DFT results

harmonic transition-state theory on rev-vdW-DF2 gives the reaction Ru(C6H6)(tmm)* → Ru(tmm)* + C6H6* on Ru(0001) precovered with 10.1 H per nm² (1.59 nm² cell, tmm: trimethylenemethane) (remark: this method missed its lab check on clean surfaces' barriers; the search may have missed a lower arrangement of the layer; any barrier to entering the layer is left out; DFT didn't follow the whole path; may be too fast, as any rise to the separated fragments isn't counted) a log10(sr) at 300 °C, with sr the reactive sticking coefficient without blocking by the layer of -0.5. rev-vdW-DF2//r²SCAN+rVV10 gives the etch step SOCl2(g) → Cl (on 2 Zn) + SOCl (on 1 O and 1 Zn), with the surface's Zn-O formed, and Zn-O parted (SOCl2 breaking its S-Cl bond) on bare wz-ZnO(101̄0) slab (in-plane cell area of 1.34 nm²) (remark: not checked against measurements; a lower product lies off this path) a product energy minus the sum of the isolated reactant energies of -2.58 eV. RPBE on rescaled PBEsol geometries predicts that a free-standing [110] NW (diameter 1.74 nm) of CoAl [No. 221] (84 atoms per unit cell, composition Al₄₂Co₄₂) has a g(EF), electronic density of states per atom at the Fermi level of 0.519 states/(eV atom). r2SCAN gives a Zn atom (bonded to 4 O at 1.98 to 2.02 Å) in amorphous indium zinc oxide with an atomic In:Zn ratio of 1:2 (pristine structure from quench run 3) (remark: such values missed their lab check; a learned potential made the glass) a ⁶⁷Zn NQCC (C_Q) of 42.6 MHz and an EFG tensor asymmetry of 0.08. HSE06 gives a Si atom (bonded to 3 Si at 2.31 to 2.32 Å; 0.0 Å from the defect's centre; 2.0 Å into the Si from the interface) at a Si dangling bond (backed by three Si, a centre of the Pb family) (charge +1; 2.0 Å into the Si from the interface) in a stack of SiO₂/Si(111) (model 2) (remark: one small model of the interface) a ground-state intrinsic atomic orbital (IAO) charge on the silicon atom of 0.28 e. HSE06 gives S-decorated O vacancy near the interface of amorphous HfO₂ on amorphous In₃GaZn₂O₈ (depth in a-HfO₂ = 0.1 Å, relative to interface 1) (remark: one site in one model; the defect moves or rebonds away from this site) a total spin moment in charge state +5 of 1 μB, a shortest bond length of the S atom, to O, charge state +5 of 1.477 angstrom, an intrinsic atomic orbital charge, S atom, q = +5 of 1.29 e and a largest Hirshfeld atomic magnetic moment, on S, in charge state +5 of 0.41 μB. LDA on r²SCAN+rVV10 geometries gives a free-standing (001) film of 6 cation layers cut from polar orthorhombic (Pca21) Hf0.5Zr0.5O2 (polar axis c, Hf and Zr in alternate planes, 1×2 cell, with 2 × (OH⁻ added on the positive face and H⁺ added on the negative face), doped with 1 Ce for Hf per 53 Å² cell, dopants in the middle layers) (remark: not checked against measurements) a Ce solution energy with fluorite CeO₂ as the Ce source and monoclinic HfO₂ as the sink of 0.434 eV per Ce. PBE0-D3(BJ)//ωB97X-D3(BJ) predicts that the reactant-side complex (gas-phase ligand exchange, TaH₂(CH₃)Cl₂ + BH₃ → TaH₃Cl₂ + BH₂CH₃) (singlet state) (remark: not checked against measurements) has an enthalpy minus the summed enthalpies of the isolated reactants, all at 298 K of -175.3 kJ/mol. ωB97M-V/C-PCM//B3LYP-D4 gives Si–N bond cleavage in Si(NH₂)₂F-NHSiH₃ (a silicon nitride cluster model) by HF₂⁻ with NH₄⁺ in aqueous solution (microsolvated by 3 additional H2O, c(preassociated etchant) = 1 mol/L, competing associative path, not the lowest path found) (remark: this method missed its lab check; ωB97M-V's Si-N barriers are far below those from measured etch rates) a ΔG‡ at 25 °C (maximum rise in G from the reactants or any prior minimum) of 61.5 kJ/mol. rev-vdW-DF2 predicts that CH3CH(CH3)NCHCHNC(CH2)CH3 adsorbed on Al-terminated NiAl(100) has a d_min(C–Al), adsorbate C to surface Al of 2.02 angstrom, a d_min(N–Al), adsorbate N to surface Al of 1.96 angstrom, a longest C-C bond length in the adsorbate of 1.54 angstrom and a longest intra-adsorbate C-N bond length of 1.54 angstrom. DD-RSH-CAM gives an interstitial Pd atom (Pdᵢ) in ordered Mg₀.₂₅Zn₀.₇₅Se [No. 215] (ordered alloy) (remark: a lower state may be missing; less sure for a partly filled d or f shell; this method missed its lab check) a (+/2+) CTL above the VBM of 0.30 eV, a (+/2+) CTL below the CBM of 3.07 eV, a (0/+) CTL above the VBM of 1.31 eV and a donor ionization energy (0/+) of 2.06 eV. r2SCAN gives a Ga atom (bonded to 4 O; 3.95 Å from the defect) at interstitial H (charge +1; as a hydroxyl; nearest metals Zn at 2.6 Å, Zn at 2.6 Å, Zn at 2.7 Å, Zn at 3.1 Å and Ga at 3.4 Å) in amorphous gallium zinc oxide with an atomic Ga:Zn ratio of 1:5 (remark: not checked against measurements; a learned potential made the glass; includes a lasting rearrangement of the glass; without the cell's charged background, about 0.2 eV higher per unit of positive charge; with the core hole its sign may differ) an initial-state gallium 1s core-electron binding energy minus its mean value in the film without defects of -0.22 eV and an initial-state Ga 1s core-level binding energy shift relative to the same atom in the defect-free structure of -0.07 eV. r²SCAN+rVV10 predicts that an O vacancy near the interface of HfO2/SiO2 on Si0.75Ge0.25(001) strained to Si (1.2 Å into the amorphous SiO2 from interface 1, the upper (001) face of Si0.75Ge0.25 against SiO2, total charge 0, reaction: Si-Si + H2O → Si-OH + H-Si) (remark: one path at one site in one model; may include a change elsewhere in the stack; not checked against measurements) has an Ea (forward) of 0.62 eV, an activation energy for the reverse reaction, Ea,r of 2.53 eV and an EFS − EIS of -1.91 eV. r²SCAN+rVV10//rev-vdW-DF2 predicts that the dissociation of adsorbed SiH₃SiH₂ into adsorbed SiH₃ and SiH₂ on the Si-terminated Mo₃Si(110) surface precovered with 14.8 silicon atoms per nm² (A = 1.35 nm²) (remark: the same calculation in rev-vdW-DF2 missed its lab check on clean surfaces' barriers; the surface itself rearranges; an adsorbed state may be short-lived; the layer has a lower arrangement that the search missed) has a reverse Ea relative to isolated adsorbed products of 1.43 eV. rev-vdW-DF2 gives a bilayer of SnSSe (S-Sn-Se from the bottom) on SnS2 in AbC CaB stacking (sites lettered from the bottom, anions in capitals, strained to a common lattice) (remark: not checked against measurements; sensitive to the choice of valence shells) a ΔE relative to AbC AbC stacking of 89.92 meV per unit cell and a perpendicular distance between facing atomic planes of neighbouring layers of 3.665 angstrom. PBE0-D3(BJ)/SMD//B3LYP-D4 gives the aqueous reaction with reactants HF and Si(NH₂)(SiH₃)₂(NHSiH₃) and products SiH₃(NH₂) and SiF(NH₂)(SiH₃)₂ (purely implicit solvation in pure water, undissociated molecules at 1 M) (remark: checked against only a few measurements; the continuum hydrates HF too weakly) a free energy of reaction ΔGr (T = 25 °C) of -68.1 kJ/mol. r²SCAN on r²SCAN+rVV10 geometries predicts that reacted Al(NMe2)3 (turned into C6H18AlClN3 (with Cl from the slab, on Si)) on Si(100)-(2×1), with one Cl on each dimer atom (coverage 0.85 per nm²) (remark: other products may be lower) has a vacuum level with the adsorbate relative to that of the adsorbate-free surface of -0.05 eV. r²SCAN-D4//ωB97X-D3(BJ) gives the gas-phase dissociative electron attachment e⁻ + AlMe2(NC4H8) → AlMe(NC4H8)⁻ + CH3 (ligand: pyrrolidino) (remark: not checked against measurements) a 0 K thermochemical threshold energy of 2.40 eV. LAK with a full core hole on r²SCAN geometries gives an O atom (neighbours Ga at 1.84 Å (which has 4 O), Ga at 1.84 Å (4 O), Zn at 2.05 Å (4 O); 2.13 Å from the defect) at an O vacancy (charge +2; the missing O was bonded to 1 Ga and 2 Zn; nearest metals Ga at 1.9 Å, Zn at 2.9 Å, Ga at 2.9 Å, Zn at 3.0 Å and Zn at 3.1 Å) in amorphous Ga-Zn oxide (Ga:Zn = 2:1) (1 eV broadening, energy scale calibrated to ZnO's measured peak) (remark: such values missed their lab check; a learned potential made the glass) an O K-edge onset energy (σ = 0.25 Mb) of 532.37 eV, an absorption-weighted mean photon energy ⟨E⟩ at the O K edge from 528 to 548 eV of 538.82 eV, an O K-edge XAS peak position (1st of 4 peaks) of 533.8 eV, an O K-edge photoabsorption peak location (no. 2 of 4) of 536.6 eV, an O K-edge absorption peak energy (3rd of 4 peaks) of 540.4 eV and a location of the 4th of 4 maxima in the O K-edge absorption cross-section of 545.3 eV. RPBE gives Ar at the Σ7 (321)/[1̄11] symmetric tilt GB in bcc Mo (area per solute atom of 0.93 nm²) (remark: only its sign in r2SCAN was checked against measurements) a Rice-Wang ΔW_sep per solute, most favorable free-surface site on either side of the fracture (< 0 embrittling) of -6.40 eV. r2SCAN predicts that an O atom (bonded to 3 In and 1 Zn at 2.03 to 2.35 Å) in amorphous 5:1:6 indium-gallium-zinc oxide (pristine structure from quench run 7) (remark: such values missed their lab check; a learned potential made the glass) has an electric quadrupole coupling constant C_Q of the O-17 nucleus of -3.29 MHz and an EFG tensor asymmetry of 0.56. r2SCAN predicts that an O atom (bonded to 3 In; 1.46 Å from the defect) at interstitial H (charge +1; as a hydroxyl; nearest metals In at 2.6 Å, In at 2.6 Å, In at 2.7 Å, In at 2.7 Å and In at 2.8 Å) in amorphous 5:1:3 indium-gallium-zinc oxide (remark: not checked against measurements; a learned potential made the glass; without the cell's charged background, about 0.2 eV higher per unit of positive charge; with the core hole its sign may differ) has an initial-state oxygen 1s core-electron binding energy minus its mean value in the film without defects of -0.20 eV and an initial-state O 1s core-level binding energy shift relative to the same atom in the defect-free structure of 0.33 eV. LAK ΔSCF on r²SCAN geometries gives an O atom (of a hydroxyl; neighbours Ga at 1.87 Å (which has 4 O), Ga at 2.00 Å (5 O); H at 0.982 Å; 0.98 Å from the defect) at interstitial H (charge -1; as a hydroxyl; nearest metals Ga at 2.3 Å, Ga at 2.4 Å, Ga at 2.6 Å, Ga at 3.0 Å and In at 3.3 Å) in amorphous indium gallium oxide with an atomic In:Ga ratio of 1:2 (remark: a learned potential made the glass; metals trap two of the electrons, and in HSE06 such forms are almost never as stable as charge +1; without the cell's charged background, about 0.2 eV higher per unit of positive charge) an oxygen 1s core-level binding energy minus its mean value in the film without defects of 1.43 eV. r²SCAN+rVV10 predicts that SiMe3(NMe2) adsorbed on hydroxylated α-Al2O3(0001), with 5.1 terminal OH and 5.1 bridging OH per nm² (coverage 0.73 per nm², intact) (remark: a bond of the surface opens) has a Q_Bader(adsorbate), net of 0.02 e and a shift in the local vacuum level above the surface upon adsorption of -1.14 eV. HSE06 gives S at the C position (S_C) in 4H-SiC (4H polytype, charge +1, spin 1/2, on the hexagonal site of C, about Cs symmetry, nucleus: Si with 4 C at 1.88 to 1.89 Å, 2.71 Å from the atom with the most spin, mean of 2 alike) (remark: rough, as it's sensitive to the k-mesh; the isotropic part lacks core polarization) a ²⁹Si isotropic hf coupling (Axx + Ayy + Azz)/3 of -19.1 MHz and an anisotropic ²⁹Si hyperfine constant b (A∥ = a + 2b) of -1.54 MHz. PBEsol gives an ordered alloy formed by replacing 1 out of every 16 Cu atoms with Rh in Cu [No. 225] (neutral Cu₁₅Rh cell with Im-3m symmetry, [110] tension, lateral contraction and shears free to relax) a true stress at 1% elongation of 1.58 GPa, a true stress at 2.5% elongation of 3.44 GPa, a true stress at 5% elongation of 5.37 GPa, a true stress at 6.2% elongation of 5.81 GPa, a true stress at 7.5% elongation of 5.96 GPa and a true stress at 8.8% elongation of 5.82 GPa. HSE06 on r²SCAN geometries gives an In atom (with a share of the trapped electrons; neighbours O at 2.09, 2.15, 2.21 and 2.34 Å; nearest metal Zn at 2.93 Å; 2.01 Å from the defect) at an O vacancy (charge 0; the missing O was bonded to 4 In; nearest metals In at 2.0 Å, In at 2.0 Å, In at 2.5 Å, In at 2.6 Å and In at 3.3 Å) in amorphous indium zinc oxide with an atomic In:Zn ratio of 2:1 (remark: such values missed their lab check, which had only other elements; a learned potential made the glass; it may ionize in a larger cell; includes a lasting rearrangement of the glass) a ¹¹⁵In quadrupolar coupling constant C_Q of 118 MHz and an EFG tensor asymmetry of 0.69. HSE06 predicts that an O vacancy with added F near the interface of monoclinic HfO2(001) on amorphous SiO2 (0.2 Å into the monoclinic HfO2 from interface 1) (remark: one site in one model; the defect moves or rebonds away from this site; includes a wider rearrangement of the stack; its depth differs with its charge; not checked against measurements) has a binding energy (positive if bound) relative to interstitial F 4.7 Å into the amorphous SiO2 (Fermi level at the VBM of monoclinic HfO2) of 1.29 eV, a binding energy (positive if bound) relative to interstitial F 4.7 Å into the amorphous SiO2 (Fermi level at mid-gap of monoclinic HfO2) of 1.29 eV and a binding energy (positive if bound) relative to interstitial F 4.7 Å into the amorphous SiO2 (Fermi level at the CBM of monoclinic HfO2) of 1.10 eV. HSE06 predicts that Nb on W's site beside O on Se's site in free-standing monolayer 2H-WSe₂ (remark: such values missed their lab check) has an acceptor ionization energy (−/0) of 0.57 eV, a (−/0) CTL below the CBM of 1.50 eV and a Fermi-level position of the 0/-1 charge-state transition, with the vacuum level as zero of -4.90 eV. r²SCAN-D4/SMD//B3LYP-D4 with no outer waters gives the aqueous conversion of [TiF(OH)3(H2O)2]⁻ (distorted octahedral, doublet) to [TiF(OH)3]⁻ (tetrahedral, doublet) (reaction balanced with liquid water) (remark: not checked against measurements) a standard-state Gibbs free energy change (25 °C) of 4.4 kJ/mol. RPBE//r²SCAN+rVV10 gives the reaction B(C2H5)3(g) → B(C2H5)2* + C2H5* (dissociative adsorption; B(C2H5)2 goes to the N atom and C2H5 to the Al atom) at two bonded surface atoms (bare Al and bare N) on clean (112̄0) AlN (simulation cell of area 1.07 nm²) (remark: r2SCAN+rVV10 missed its lab check on barriers) an activation energy from the adsorbed state of 0.22 eV, an ETS relative to the separated reactants of -0.02 eV and a ΔE‡_rev of 0.37 eV. HSE06 predicts that Zn at the Ti position (Zn_Ti) in rutile (TiO₂) (charge -1, spin 1/2, about Cs symmetry, nucleus: O with 3 Ti at 1.93 to 1.98 Å, 2.68 Å from the atom with the most spin, mean of 2 alike) (remark: this charge is never the stable one) has a principal component of A(¹⁷O) with the smallest absolute value of 0.03 MHz, a ¹⁷O HFC principal value Aii (second largest in magnitude) of 0.16 MHz, a largest-magnitude principal value of the ¹⁷O hyperfine tensor of -12.1 MHz and an A_iso^core(¹⁷O) of 3.26 MHz.